Calculated properties

[the study of a defect (r2SCAN+rVV10, against HSE06's band edges)] ZnBe3Te4 in Pmn21, interstitial H: defect formation energy at mid-gap under the most favorable growth conditions = 1.60 eV